Calculated properties

Compound	Space group	System	Theory	Remark	Result
ordered Hf0.5Zr0.5O2	Pc	Sr_Hf–C_O center, 0 charge state, polar o-phase, Hf and Zr ordered on alternate (001) planes, O site with O–Zr = 2.04–2.16 Å (×2) and O–Hf = 2.13 Å (×1)	DFT (r2SCAN)	-	O Bader charge (one atom, 3.8 Å from the defect center) -1.33 e; O Bader charge (one atom, 4.1 Å from the defect center) -1.32 e
hexagonal NbSi2	P6222	vacancy-assisted Sc migration, Nb-site substitutional–vacancy pair, vacancy also on the Nb site	PBEsol on r2SCAN geometries	the same calculation in r2SCAN missed its lab check; an upper bound	activation energy of diffusion at a fixed vacancy concentration 4.91 eV
α-cristobalite SiO2(101) with 4.9 single silanols per nm²	-	band of the Si-O stretch of OH bonded to Si (mixed with the motion of the slab's own bonds; 3 modes per cell) at the reacting site after the step Hf-O-H* + ZnEt2 → Hf-O-ZnEt* + C2H6 (earlier: HfCl4 binds at O-H and loses Cl as HCl, then H2O replaces the grafted group's Cl with OH, releasing HCl (three times)), 1.6 nm² cell	r2SCAN+rVV10	the product may have lower forms	mean internuclear distance r of the bonds taking part in the stretch 1.617 Å; Cartesian harmonic force constant k coupling the two atoms along their bond 27.8 eV/Å²; proportion of the band due to the named motion 69 %
fluorinated bixbyite-type Y2O3(111) with a bridging F density of 3.1 nm⁻²	-	recoil ejection of O from the surface, outward normal impulse on the oxygen atom, bound to the surface via 4 yttrium neighbors and recessed 1.78 Å from the highest atom, 1.94 nm² simulation cell at 0 K	RPBE on r2SCAN geometries	not checked against measurements	vertical dissociation energy for removing a neutral oxygen atom at fixed geometry 9.14 eV
orthorhombic Si2N2O	Cmc21	O_N–N_O center, charge -1, spin 1/2, about C1 symmetry, nucleus: N with 3 Si at 1.73 to 1.74 Å, 2.69 Å from the atom with the most spin	r2SCAN on HSE06 geometries	this charge is never the stable one; in a test radical the isotropic part was over 25% off the all-electron value	¹⁴N isotropic hyperfine coupling constant 10.2 MHz; dipolar hyperfine coupling T of ¹⁴N (A∥ = A_iso + 2T) 2.62 MHz
m-ZrO2	-	N_O, O site with Zr coordination number 3 and average bond distance 2.09 Å, supercell moment 1 μB for charge +4, 0 μB for charge +3, metastable atomic arrangement for charge +3	DD-r2SCAN	it has rearranged away from the named sites; one charge is never the lowest (negative U); other motions may carry the capture; such barriers missed their lab check, and real ones can be far lower	Marcus-theory energy barrier to electron capture, initial charge +4 0.54 eV
perovskite BaTiO3:Ca,Hf (2 Ca_Ba + 2 Hf_Ti per 8 f.u.)	-	one SQS configuration, stress-free cell, SG Cm, axes ordered a ≤ b ≤ c (pseudocubic), single domain, 0 K, fixed strain	DFT (LDA)	the same calculation in r2SCAN+rVV10 missed its lab check; functionals disagree over twofold along one direction; the cell is polar, so this may be a frozen ferroelectric's response	Tr(ε_static)/3 101; static dielectric tensor component εaa 139; b-axis static dielectric constant 139; static relative permittivity along the c axis 26.8
LaF3(0001) slab	-	ligand transfer F* + BF2Cl → Cl* + BF3, which hands Cl to a top La atom (originally bonded to 9 F), 1.33 nm² supercell	transition-state theory on RPBE//r2SCAN+rVV10	r2SCAN+rVV10 missed its lab check on barriers; a higher saddle may lie on the way; a lower path may exist	base-10 logarithm of the forward rate constant in s⁻¹ at 150 °C, with the adsorbed state as the initial state 11.6; base-10 logarithm of the forward rate constant in s⁻¹ at 250 °C, with the adsorbed state as the initial state 11.9; base-10 logarithm of the forward rate constant in s⁻¹ at 350 °C, with the adsorbed state as the initial state 12.2
CoCl2 + CH3OH → Co(CH3O)Cl + HCl (gas-phase protonolysis)	-	-	r2SCAN-D4//ωB97X-D3(BJ)	the same calculation in ωB97M-V missed its lab check on transition metals' reaction enthalpies	ΔrH(298 K) 46.9 kJ mol⁻¹
Si(100)(2×1) with two I atoms per dimer (one on each Si)	-	etch step (*Si)2(*SiI)SiI + MeOH(g) → (*Si)2(*SiI)Si(OCH3) + HI(g) (MeOH replacing I), cell area 1.18 nm²	transition-state theory on rev-vdW-DF2//r2SCAN+rVV10	r2SCAN+rVV10 missed its lab check on barriers; includes the strain of a crowded layer	log10 of the rate of passage through the TS in s⁻¹ per free site from the gas-phase reactant at 1 Torr and 25 °C -21.3; log10 of the rate of passage through the TS in s⁻¹ per free site from the gas-phase reactant at 1 Torr and 250 °C -12.0; log10 of the rate of passage through the TS in s⁻¹ per free site from the gas-phase reactant at 1 Torr and 600 °C -6.9; log10 of the forward rate constant (s⁻¹) at 25 °C, starting from the adsorbed reactant -15.0; log10 of the forward rate constant (s⁻¹) at 250 °C, starting from the adsorbed reactant -4.6
Co(CO)3(NO) adsorbed on the I-precovered (4.3 nm⁻²), Co/Si-terminated CoSi(100) surface	-	supercell area of 1.17 nm²	rev-vdW-DF2	this method missed its lab check on clean surfaces; the surface itself rearranges; an adsorbed state may be short-lived	adsorption energy ΔE_ads (exothermic negative) -1.73 eV
the aqueous cleavage of the Si-Ge bond of Si(OH)3-GeH3 (a cluster model of SiGe) by HF2⁻ with NH4⁺	-	3 further explicit waters, etchant at 1 mol/L, its parts already together, associative path	r2SCAN-D4/SMD//B3LYP-D4	this method missed its lab check; ωB97M-V's barriers for Ge and SiGe are far above those from measured etch rates	Gibbs free energy of activation ΔG‡ at 25 °C for the greatest climb from the reactants or any previously reached minimum 40.0 kJ mol⁻¹; per-bond log10 TST rate (rate in s⁻¹) for 1 M preassociated etchant at T = 25 °C 5.8
Ta2AlC	P63/mmc	Y on Ta's site	RPBE on r2SCAN geometries	not checked against measurements	Y impurity formation energy, referenced to bulk Y and bulk Ta 0.79 eV
β-Si3N4(10-10) (NH2: 4.5 nm⁻², NH: 4.5 nm⁻²)	-	band of the bend of NH bonded to two Si (2 modes per cell) at the reacting site before the step N-H* + Hf(NMe2)4 → N-Hf(NMe2)3* + HNMe2, 1.3 nm² surface cell	DFT (PBEsol)	not checked against measurements; rough, from few k-points	in-plane IR intensity per cell (x + y) 460 km/mol
a-Al2O3/a-InGaZn4O7 stack	-	added F atom (bonded to 2 In at 2.10 to 2.14 Å with an angle of 106°; 1.0 Å into the amorphous InGaZn4O7 from the interface) at an O vacancy with added F (charge +1; 1.0 Å into the amorphous InGaZn4O7 from the interface) in a stack	PBEsol ΔSCF on HSE06 geometries	atoms' shifts narrowly missed their lab check; one small model of the interface; includes a wider rearrangement of the stack	F 1s peak position (binding energy, amorphous InGaZn4O7 VBM at zero, calibrated to one experimental peak) 683.68 eV
cubic CoSi2	Fm-3m	vacancy-assisted Y migration, Co-site substitutional–vacancy pair, vacancy also on the Co site	PBEsol on r2SCAN geometries	the same calculation in r2SCAN missed its lab check	activation energy of diffusion at a fixed vacancy concentration 1.19 eV
(-111)-oriented β-ZrF4 surface	-	reaction ZrI4* → Zr vacancy + ZrI4(g) at a top Zr atom (originally bonded to 6 F), 1.80 nm² supercell	r2SCAN+rVV10	not checked against measurements	desorption energy of the etching product 0.93 eV
hafnon (HfSiO4)	-	As_i	hybrid DFT (HSE06)	a lower state may be missing; a further charge may be stable; this method missed its lab check	highest stable charge state 5 e
reaction Ir(C2H4)2(acac)(g) → Ir(s) + 2 CH2CO(g) + 2 C2H4(g) + 1/2 C2H2(g) + H2(g)	-	acac: acetylacetonate	RPBE//rev-vdW-DF2	this method missed its lab check, putting depositions too far uphill	reaction energy without zero-point or thermal corrections 3.35 eV; Gibbs reaction energy at 200 °C, all gases at 1 bar each -0.62 eV; Gibbs reaction energy at 300 °C, all gases at 1 bar each -1.33 eV; Gibbs reaction energy at 400 °C, all gases at 1 bar each -2.03 eV
hydroxylated HfO2(-111) (monoclinic) with 2.3 terminal OH, 2.3 bridging OH and 2.3 H2O per square nanometre	-	reaction O-H* + MgCp2 → O-Mg(C5H5)* + CpH (first ligand exchange), 1.31 nm² supercell	rev-vdW-DF2//r2SCAN+rVV10	r2SCAN+rVV10 missed its lab check on barriers; a higher saddle may lie on the way	ETS − E(separated reactants) -0.74 eV; backward barrier from the adsorbed products 0.76 eV
Ti(C6H6)2(g) + 9 AlH(CH3)2(g) → Al3Ti(s) + 6 Al(CH3)3(g) + 2 C6H6(g) + 9/2 H2(g)	-	-	RPBE//rev-vdW-DF2	this method missed its lab check, putting depositions too far uphill	reaction energy without zero-point or thermal corrections -5.72 eV; Gibbs reaction energy at 200 °C, all gases at 1 bar each -6.05 eV; Gibbs reaction energy at 300 °C, all gases at 1 bar each -6.17 eV; Gibbs reaction energy at 400 °C, all gases at 1 bar each -6.28 eV
a-In-Ga-O (cation ratio In:Ga = 3:1)	-	O atom (bonded to 1 In and 2 Ga at 1.87 to 2.09 Å), defect-free, melt-quenched sample 6	DFT (r2SCAN)	such values missed their lab check; a learned potential made the glass	C_Q (e²qQ/h) of ¹⁷O 5.56 MHz; EFG asymmetry parameter η 0.29
vacancy on the Si site near the interface of SiO2 and relaxed Si0.5Ge0.5 (001)	-	4.9 angstroms inside the Si0.5Ge0.5 from interface 2, at a site with 2 Ge and 2 Si bonds	TASK	one site in one model; the defect moves or rebonds away from this site; its rebonding leaves an atom further out short of a bond; the same calculation in HSE06 missed its lab check	Et − Ev (0/-2), Si0.5Ge0.5 0.09 eV
additional He atom in a-WSi2	-	in one cell, at the most stable site, with nearby atoms Si 2.55, Si 2.64, Si 2.68, Si 2.69, Si 2.71, Si 2.73, Si 2.75, W 2.96, W 3.39, W 3.41, W 3.44, W 3.45, W 3.55, W 3.61, W 3.76 Å away	DFT (r2SCAN)	a most stable site has a host atom moved to another place, and a lower one may have been missed; a learned potential made the glass	lowest of the three local vibrational mode (LVM) frequencies of He in the frozen host 330 cm⁻¹; frozen-host He vibrational frequency ν2 (second of three in ascending order) 427 cm⁻¹; highest of the three normal-mode frequencies of helium in a rigid host 455 cm⁻¹